Computed values

Ga2O3 in the amorphous phase, Ga atom (bonded to 5 O; 2.00 Å from the defect) at an O vacancy (charge +2; the missing O was bonded to 3 Ga; nearest metals Ga at 1.7 Å, Ga at 2.0 Å, Ga at 2.8 Å, Ga at 3.3 Å and Ga at 3.3 Å) | r2SCAN (remark: not checked against measurements; a learned potential made the glass; includes a lasting rearrangement of the glass; without the cell's charged background, about 0.2 eV higher per unit of positive charge; with the core hole its sign may differ) | initial-state Ga 1s core-level binding energy shift relative to the Ga average in the defect-free film: 0.41 eV | initial-state Ga 1s core-level binding energy shift relative to the same atom in the defect-free structure: 0.14 eV
polar orthorhombic Hf0.5Zr0.5O2 (space group 29) with cation-site Ba at 6.25% and compensating O vacancies on 3.12% of the O sublattice, (001) film at -2% biaxial strain, one quasi-random Hf15Zr15Ba2O62 cell, uniform polarization reversal with oxygen crossing the cation planes, through Pbcm | r2SCAN+rVV10 (remark: this method missed its lab check; real films switch at far lower fields) | intrinsic switching field from the maximum slope of the energy path, forward: 16.3 MV/cm | Ec,int from the path's maximum slope, backward direction: 17.2 MV/cm
reconstructed clean monoclinic HfO2(001) in which each replaced O then gave way to 2 F, at 11.4 per nm², recoil ejection of HfF from the surface, kick along the outward normal to the group HfF as a whole with ligands that it shared with its neighbours, which has 3 Hf-O, 3 Hf-F and 1 F-Hf bonds to the surface and whose Hf lies 1.41 Å below the highest atom, 1.06 nm² cell at 0 K, one trajectory after a recoil of 22.13 eV, the departing fragment being the kicked atoms with any ligands that hung on them, less any that have broken away | r2SCAN molecular dynamics (remark: may be off, as the trajectory didn't conserve energy well) | maximum restoring force on the departing fragment: 8.42 eV/Å | rise of the departing fragment at the peak restoring force: 0.67 Å
interstitial H near the interface of SiO2 on 4H-SiC(1-100), 5.6 Å into the amorphous SiO2 from interface 2, bonded to 1 O at charge +1, bonded to 1 O at charge -1 | TASK (remark: one site in one model; includes a wider rearrangement of the stack; its rebonding leaves an atom further out short of a bond; involves a charge that breaks a bond of the interface's own; the H stays a proton, with its electrons on the stack's own atoms; not converged with the cell's size; its depth differs with its charge; the same calculation in HSE06 missed its lab check) | effective U for charge state 0: -3.18 eV
Si2CN4 (Aea2, No. 41), tungsten-for-silicon substitution (W_Si) | r2SCAN with HSE06 band edges | zero-phonon line for electron capture in charge state +1: 3.03 eV | relaxation energy E_rel (electron capture, initial charge +1): 0.69 eV | mean phonon energy ħω for electron capture at q = +1: 119 meV | classical barrier for electron capture by multiphonon emission at a center of charge +1: 1.98 eV | FWHM at 300 K of the luminescence from electron capture by a centre of charge +1: 0.68 eV
rutile SnO2, technetium-for-tin substitution (Tc_Sn), charge 0, spin 3/2, about D2h symmetry, nucleus: Sn with 6 O at 2.06 to 2.07 Å, 3.19 Å from the atom with the most spin, mean of 2 alike | r2SCAN on HSE06 geometries | net spin within the atom's Voronoi cell: 0.012 electrons
GaSb (F-43m) at a substitutional Zn doping level of 5.5×10²⁰ cm⁻³ (Ga-site dopant fraction x = 3.12%), periodic array of neutral dopants, at the undoped r2SCAN+rVV10 lattice, no spin-orbit coupling | LAK on r2SCAN geometries (remark: the same calculation in HSE06 missed its lab check) | upward shift of the absorption onset energy: 0.457 eV | hole optical effective mass: 0.326 m0 | intraband plasma frequency: 1.52 eV
a single In adatom on monolayer MoSe2 | transition-state theory on rev-vdW-DF2 with r2SCAN+rVV10's prefactor (remark: the same calculation in r2SCAN+rVV10 missed its lab check on barriers; the program warned about an electronic state; only a scale, as the barrier is under 3 kT) | k_hop per path along the easiest direction (T = 100 °C): 1.4e+11 s⁻¹ | k_hop per path along the easiest direction (T = 250 °C): 3e+11 s⁻¹ | k_hop per path along the easiest direction (T = 400 °C): 4.5e+11 s⁻¹